Formula  Theory  Remark  Result
the reaction CH3C(CH2)OH* → CH3C(CH)OH* + H* on Mo(110)  rev-vdW-DF2  this method missed its lab check  reaction barrier measured from the adsorbed reactant 0.42 eV; TS energy vs. gas-phase reactant -1.47 eV
scission of surface-bound CH3NC(CH3)(O)NCH3 into surface-bound CH3NC(CH3)O and CH3N on Ru(10-11)  r²SCAN+rVV10//rev-vdW-DF2  the same calculation in rev-vdW-DF2 missed its lab check  reaction barrier measured from the adsorbed reactant 0.54 eV